{"compound": "TiRuV₂O₆", "space_group": "R3", "method": "LDA", "remark": "doubtful: it includes the strain energy of another functional's geometry", "energy of mixing from TiVO3 and RuVO3 in the R3c structure [meV/atom]": 29.45}